Simulation summary

According to HSE06 on r2SCAN geometries, 3C-SiC:V (F-43m, [V] = 3.0×10²¹ cm⁻³, 6.25% of Si sites) (ordered doping, neutral -42m-symmetry centers, lattice parameters constrained to undoped r2SCAN values, excluding spin-orbit coupling) (remark: not checked against measurements; another form is close in energy, and other methods may prefer it) has a valence-band shift ΔEv relative to the undoped crystal, aligned at the host cores of -0.235 eV, a spectral weight retained by the valence band edge of 87 %, a V contribution to the valence band maximum of 4.2 %, a valence-band-edge spin splitting ΔEv (minority − majority) of 0.018 eV, a dopant-induced CB edge shift (host-core reference) of -0.005 eV and a conduction-band-edge spectral weight after doping of 84 %.
According to TASK on r2SCAN geometries, thallium-doped GaAs (F-43m) with a dopant concentration of 3.4×10²⁰ atoms/cm³ (1.56% of the gallium replaced) (periodic neutral impurities, r2SCAN lattice of the undoped host, spin-orbit coupling neglected) (remark: not checked against measurements) has a valence-band shift ΔEv relative to the undoped crystal, aligned at the host cores of 0.020 eV, a spectral weight retained by the valence band edge of 98 %, a Tl contribution to the valence band maximum of 0.9 %, a dopant-induced CB edge shift (host-core reference) of -0.012 eV, a conduction-band-edge spectral weight after doping of 100 % and a Tl contribution to the conduction band minimum of 1.7 %.
According to LAK on r2SCAN geometries, germanium-doped AlSb (F-43m) with a dopant concentration of 5.4×10²⁰ atoms/cm³ (3.12% of the antimony replaced) (neutral dopants in a periodic supercell, lattice constants fixed at the undoped r2SCAN+rVV10 values, without SOC) (remark: not checked against measurements) has a valence-band shift ΔEv relative to the undoped crystal, aligned at the host cores of 0.078 eV, a spectral weight retained by the valence band edge of 99 %, a Ge contribution to the valence band maximum of 3.4 %, a dopant-induced CB edge shift (host-core reference) of 0.048 eV, a conduction-band-edge spectral weight after doping of 100 % and a Ge contribution to the conduction band minimum of 0.6 %.
At the DFT (r2SCAN) level, silicon-doped AlP (F-43m) with a dopant concentration of 7.6×10²⁰ atoms/cm³ (3.12% of the aluminum replaced) (periodic neutral impurities, r2SCAN lattice of the undoped host, spin-orbit coupling neglected) (remark: not checked against measurements) shows a valence-band shift ΔEv relative to the undoped crystal, aligned at the host cores of -0.032 eV, a spectral weight retained by the valence band edge of 99 %, a Si contribution to the valence band maximum of 0.3 %, a dopant-induced CB edge shift (host-core reference) of -0.058 eV, a conduction-band-edge spectral weight after doping of 98 % and a Si contribution to the conduction band minimum of 3.9 %.
According to DFT (r2SCAN), InP (F-43m) with F on 3.12% of the P sites (6.1×10²⁰ cm⁻³) (periodic array of neutral dopants, at the undoped r2SCAN+rVV10 lattice, site symmetry mm2, no spin-orbit coupling) (remark: not checked against measurements; another form is close in energy, and other methods may prefer it) has a valence-band shift ΔEv relative to the undoped crystal, aligned at the host cores of -0.066 eV, a spectral weight retained by the valence band edge of 88 %, a F contribution to the valence band maximum of 0.3 %, a dopant-induced CB edge shift (host-core reference) of 0.165 eV, a conduction-band-edge spectral weight after doping of 80 % and a F contribution to the conduction band minimum of 0.2 %.
At the TASK on r2SCAN+rVV10 geometries level, 2H-WS2 (P63/mmc) with I on 1% of the S sites (3.7×10²⁰ cm⁻³) (bulk layered crystal, periodic array of neutral dopants, at the undoped r2SCAN+rVV10 lattice, no spin-orbit coupling) (remark: not checked against measurements; its carriers are neither clearly free nor bound) shows a valence-band shift ΔEv relative to the undoped crystal, aligned at the host cores of -0.011 eV, a spectral weight retained by the valence band edge of 99 %, an I contribution to the valence band maximum of 0.1 % and a valence-band-edge spin splitting ΔEv (minority − majority) of 0.013 eV.
According to TASK on r2SCAN+rVV10 geometries, HfS2 (P-3m1) with 2.08% of the S sites occupied by Cl (6.2×10²⁰ cm⁻³) (bulk layered material, ordered neutral dopants, lattice constants fixed at pristine r2SCAN+rVV10 values, SOC neglected) (remark: not checked against measurements) has a valence-band shift ΔEv relative to the undoped crystal, aligned at the host cores of -0.062 eV, a spectral weight retained by the valence band edge of 97 %, a Cl contribution to the valence band maximum of 0.5 %, a dopant-induced CB edge shift (host-core reference) of -0.037 eV, a conduction-band-edge spectral weight after doping of 89 % and a Cl contribution to the conduction band minimum of 0.2 %.
According to TASK on r2SCAN geometries, P63mc 4H-SiC with 2.78% Cd occupancy of the C sublattice (1.3×10²¹ cm⁻³) (periodic supercell, dopant charge state q = 0, h site next to 4 Si, undoped r2SCAN cell parameters, site point group 3m, SOC not included) (remark: not checked against measurements; another form is close in energy, and other methods may prefer it) has a valence-band shift ΔEv relative to the undoped crystal, aligned at the host cores of -0.157 eV, a spectral weight retained by the valence band edge of 83 %, a Cd contribution to the valence band maximum of 0.5 %, a dopant-induced CB edge shift (host-core reference) of 0.093 eV, a conduction-band-edge spectral weight after doping of 80 % and a Cd contribution to the conduction band minimum of 9.5 %.
At the LAK on r2SCAN geometries level, sodium-doped ZnSe (F-43m) with a dopant concentration of 3.4×10²⁰ atoms/cm³ (1.56% of the zinc replaced) (periodic neutral impurities, r2SCAN lattice of the undoped host, spin-orbit coupling neglected) (remark: not checked against measurements) shows a valence-band shift ΔEv relative to the undoped crystal, aligned at the host cores of 0.054 eV, a spectral weight retained by the valence band edge of 91 %, a Na contribution to the valence band maximum of 0.1 %, a dopant-induced CB edge shift (host-core reference) of 0.048 eV, a conduction-band-edge spectral weight after doping of 98 % and a Na contribution to the conduction band minimum of 0.1 %.
According to TASK on r2SCAN+rVV10 geometries, hexagonal 2H-WS2 (P63/mmc) with W sites 4.17% occupied by Hf (7.7×10²⁰ dopants/cm³) (bulk layered material, ordered neutral dopants, lattice constants fixed at pristine r2SCAN+rVV10 values, SOC neglected) (remark: not checked against measurements; its carriers just fill a band of the ordered array, and might be free in a random alloy) has a valence-band shift ΔEv relative to the undoped crystal, aligned at the host cores of 0.160 eV, a spectral weight retained by the valence band edge of 87 %, a Hf contribution to the valence band maximum of 3.2 %, a dopant-induced CB edge shift (host-core reference) of 0.044 eV, a conduction-band-edge spectral weight after doping of 94 % and a Hf contribution to the conduction band minimum of 0.3 %.
According to LAK on r2SCAN geometries, MgZnO2 (Pmc21) with Zr on 12.5% of the Mg sites (2.6×10²¹ cm⁻³) (ordered alloy, periodic array of neutral dopants, at the undoped r2SCAN lattice, site symmetry m, no spin-orbit coupling) (remark: not checked against measurements; the host is distorted throughout the cell; another form is close in energy, and other methods may prefer it) has a valence-band shift ΔEv relative to the undoped crystal, aligned at the host cores of -0.198 eV, a spectral weight retained by the valence band edge of 74 % and a Zr contribution to the valence band maximum of 0.3 %.
At the DFT (r2SCAN) level, heavily bismuth-doped 4H-SiC (P6_3mc) with 0.781% silicon-site substitution (3.8×10²⁰ cm⁻³) (dopants: neutral and periodic, site: quasi-cubic, neighbors: 4 C, lattice: undoped r2SCAN, site symmetry: 3m, SOC: off) (remark: not checked against measurements; another form is close in energy, and other methods may prefer it) shows a valence-band shift ΔEv relative to the undoped crystal, aligned at the host cores of -0.007 eV, a spectral weight retained by the valence band edge of 98 %, a Bi contribution to the valence band maximum of 0.4 %, a valence-band-edge spin splitting ΔEv (minority − majority) of 0.006 eV, a dopant-induced CB edge shift (host-core reference) of -0.008 eV and a conduction-band-edge spectral weight after doping of 82 %.
According to LAK on r2SCAN geometries, InGaZnO4 (space group R3m) doped with 1.4×10²¹ cm⁻³ P on 11.1% of the Ga sites (crystalline, separate Ga and Zn layers, periodic dopants (q = 0, site sym. m), undoped r2SCAN cell, w/o SOC) (remark: not checked against measurements; another form is close in energy, and other methods may prefer it) has a valence-band shift ΔEv relative to the undoped crystal, aligned at the host cores of -0.107 eV, a spectral weight retained by the valence band edge of 94 %, a P contribution to the valence band maximum of 0.1 %, a dopant-induced CB edge shift (host-core reference) of -0.176 eV, a conduction-band-edge spectral weight after doping of 96 % and a P contribution to the conduction band minimum of 2.0 %.
At the r2SCAN on r2SCAN+rVV10 geometries level, oxygen-doped 2H-MoTe2 (P63/mmc) at a doping concentration of 1.6×10²¹ cm⁻³ (6.25% of Te sites) (bulk layered material, ordered neutral dopants, lattice constants fixed at pristine r2SCAN+rVV10 values, SOC neglected) (remark: not checked against measurements) shows a valence-band shift ΔEv relative to the undoped crystal, aligned at the host cores of 0.331 eV, a spectral weight retained by the valence band edge of 61 %, an O contribution to the valence band maximum of 12 %, a dopant-induced CB edge shift (host-core reference) of 0.121 eV, a conduction-band-edge spectral weight after doping of 69 % and an O contribution to the conduction band minimum of 0.8 %.
At the TASK on r2SCAN geometries level, Ce-doped MgZnO2 (Pmc2₁), 6.25% Ce_Mg, 1.3×10²¹ cm⁻³ (neutral dopants arranged periodically in an ordered alloy, fixed undoped r2SCAN cell, without spin-orbit interaction) (remark: not checked against measurements) shows a valence-band shift ΔEv relative to the undoped crystal, aligned at the host cores of -0.047 eV, a spectral weight retained by the valence band edge of 93 %, a Ce contribution to the valence band maximum of 0.1 %, a valence-band-edge spin splitting ΔEv (minority − majority) of 0.000 eV, a dopant-induced CB edge shift (host-core reference) of -0.105 eV and a conduction-band-edge spectral weight after doping of 91 %.
At the DFT (r2SCAN) level, cubic SrTiO3 (Pm-3m) with Sb on 3.7% of the Ti sites (6.2×10²⁰ cm⁻³) (periodic array of neutral dopants, at the undoped r2SCAN lattice, no spin-orbit coupling) (remark: not checked against measurements; forms that distort the whole host were lower) shows a valence-band shift ΔEv relative to the undoped crystal, aligned at the host cores of -0.047 eV, a spectral weight retained by the valence band edge of 100 %, a Sb contribution to the valence band maximum of 0.0 %, a dopant-induced CB edge shift (host-core reference) of 0.062 eV, a conduction-band-edge spectral weight after doping of 92 % and a Sb contribution to the conduction band minimum of 0.1 %.
At the DFT (r2SCAN) level, InAs (F-43m) with B on 1.56% of the In sites (2.8×10²⁰ cm⁻³) (periodic array of neutral dopants, at the undoped r2SCAN+rVV10 lattice, no spin-orbit coupling) (remark: not checked against measurements) shows a valence-band shift ΔEv relative to the undoped crystal, aligned at the host cores of -0.003 eV, a spectral weight retained by the valence band edge of 98 %, a B contribution to the valence band maximum of 0.1 %, a dopant-induced CB edge shift (host-core reference) of -0.065 eV, a conduction-band-edge spectral weight after doping of 97 % and a B contribution to the conduction band minimum of 1.2 %.
According to TASK on r2SCAN geometries, P4̅m2 InAlP2 with Te at 6.8×10²⁰ cm⁻³ on 3.12% of P sites (neutral dopants arranged periodically in an ordered alloy, fixed undoped r2SCAN cell, without spin-orbit interaction) (remark: not checked against measurements) has a valence-band shift ΔEv relative to the undoped crystal, aligned at the host cores of -0.040 eV, a spectral weight retained by the valence band edge of 99 %, a Te contribution to the valence band maximum of 3.0 %, a dopant-induced CB edge shift (host-core reference) of -0.096 eV, a conduction-band-edge spectral weight after doping of 93 % and a Te contribution to the conduction band minimum of 1.7 %.
At the DFT (r2SCAN) level, Fd-3m diamond containing 1.4×10²¹ cm⁻³ of substitutional Ge (0.781% of all C sites) (periodic neutral impurities, r2SCAN lattice of the undoped host, spin-orbit coupling neglected) (remark: not checked against measurements) shows a valence-band shift ΔEv relative to the undoped crystal, aligned at the host cores of 0.126 eV, a spectral weight retained by the valence band edge of 91 %, a Ge contribution to the valence band maximum of 4.1 %, a dopant-induced CB edge shift (host-core reference) of -0.007 eV, a conduction-band-edge spectral weight after doping of 98 % and a Ge contribution to the conduction band minimum of 2.2 %.
According to LAK on r2SCAN geometries, the F-43m phase of ZnTe with Li-for-Zn substitution at 6.25% of the Zn positions (doping level 1.1×10²¹ cm⁻³) (neutral dopants in a periodic supercell, lattice constants fixed at the undoped r2SCAN+rVV10 values, without SOC) (remark: not checked against measurements) has a valence-band shift ΔEv relative to the undoped crystal, aligned at the host cores of 0.075 eV, a spectral weight retained by the valence band edge of 98 %, a Li contribution to the valence band maximum of 0.5 %, a dopant-induced CB edge shift (host-core reference) of 0.152 eV, a conduction-band-edge spectral weight after doping of 91 % and a Li contribution to the conduction band minimum of 0.2 %.
According to LAK on r2SCAN geometries, lead-doped GaAs (F-43m) with a dopant concentration of 3.4×10²⁰ atoms/cm³ (1.56% of the gallium replaced) (periodic neutral impurities, r2SCAN lattice of the undoped host, spin-orbit coupling neglected) (remark: not checked against measurements; its carriers are neither clearly free nor bound) has a valence-band shift ΔEv relative to the undoped crystal, aligned at the host cores of 0.002 eV, a spectral weight retained by the valence band edge of 99 %, a Pb contribution to the valence band maximum of 0.7 % and a valence-band-edge spin splitting ΔEv (minority − majority) of 0.010 eV.
According to DFT (r2SCAN), the F-43m phase of BP with C-for-B substitution at 3.12% of the B positions (doping level 1.3×10²¹ cm⁻³) (periodic neutral impurities, r2SCAN lattice of the undoped host, spin-orbit coupling neglected) (remark: not checked against measurements) has a valence-band shift ΔEv relative to the undoped crystal, aligned at the host cores of -0.077 eV, a spectral weight retained by the valence band edge of 98 %, a C contribution to the valence band maximum of 1.1 %, a dopant-induced CB edge shift (host-core reference) of -0.122 eV, a conduction-band-edge spectral weight after doping of 94 % and a C contribution to the conduction band minimum of 4.1 %.